DFT results

| compound | space group | system | theory | remark | density of states within about 0.4 eV of the Fermi energy [states/eV per atom] |
|---|---|---|---|---|---|
| VMoW2S8 | Imm2, no. 44 | - | HSE06+D3(BJ) | doubtful | 0.169 |
| CuAuCa2P2 | P-6m2, no. 187 | - | SCAN+rVV10 | - | 0.218 |
| Pt2Ge | I4/mmm, no. 139 | - | HSE03 | - | 0.240 |
| NbTiY2Ge2 | P-4m2, no. 115 | neutral yttrium monovacancy (VY), 24-atom cell | r²SCAN | - | 0.714 |
| Au4Mg4Ba3 | Immm, no. 71 | - | MS1 | - | 0.535 |
| V2Nb2C3 | C2/m, no. 12 | chromium dopant on a vanadium site (Cr_V), 25% Cr | optB88-vdW | - | 0.508 |
| PtFeTa4 | P4/mcc, no. 124 | neutral platinum monovacancy (VPt), 24-atom cell | HSE | - | 0.722 |
| Sn3Ag2La2 | P2_1/m, no. 11 | neutral tin monovacancy (VSn) (6-fold site), 28-atom cell | HSE | - | 0.296 |
| BaRh2Zn2 | I4/mmm | - | HSE03 | - | 0.278 |
| Cu3Au | P6_3/mmc, no. 194 | manganese dopant on a copper site (MnCu), 1 in 18 | GGA-PBEsol | doubtful | 0.355 |
| In5PdZr | P4/mmm, no. 123 | neutral zirconium on the palladium site (ZrPd), 28-atom cell | r²SCAN | - | 0.457 |
| V2Ta2C3 | P-1, no. 2 | niobium dopant on a tantalum site (Nb_Ta), 1 in 10 | r²SCAN | - | 0.475 |
| Co2Zr3Si4 | C2/m | - | optB88-vdW | - | 0.611 |
| ZrN | I4/mmm, no. 139 | under +1.6% of biaxial strain in the (001) plane | optB88-vdW | - | 0.319 |
| AlPdMgBa | R3m, no. 160 | gallium dopant on an aluminum site (GaAl), 1 in 8 | MS-PBEl | - | 0.704 |
| PbO2 | Pnma | Na substituting for Pb, 1 in 8 | r²SCAN | - | 0.926 |
| Mg5Au6Ga | C2/m | neutral Mg vacancy (next to 8 Au and 6 Mg), 24-atom cell | GGA-PBEsol | doubtful | 0.312 |
| In3Ti2 | P4/m, no. 83 | - | GGA-PBEsol | - | 0.668 |
| Pd7Ag5 | Pmm2 | Pt substituting for Pd (site 1 of 5), 1 in 21 | optPBE-vdW | - | 0.835 |
| AlPt3 | I4/mcm, no. 140 | nickel dopant on a platinum site (NiPt) (site 1 of 2), 1 in 24 | HSE12 | - | 0.384 |
| Cu2Au13 | P-1, no. 2 | - | HISS | - | 0.212 |
| Pb2AsI | R3m, no. 160 | tin dopant on an arsenic site (SnAs), 1 in 7 | HSE | - | 0.104 |
| Cu4BiP10 | R3m | - | r²SCAN+SOC | - | 0.149 |
| Sn3Ge2Si7 | Cm, no. 8 | neutral tin monovacancy (VSn) (next to 1 Ge, 1 Si and 2 Sn), 36-atom cell | GGA-PBEsol | - | 0.148 |